Si dangling bond (backed by three O) with added Cl near the interface of SiO2 on Si0.5Ge0.5(001) strained to Si, 3.2 Å into the amorphous SiO2 from interface 2 by HISS (remark: one site in one model; shallow levels aren't counted; a lower structure may be missing) → lowest-energy charge state over the entire Si0.5Ge0.5 bandgap 0.00 e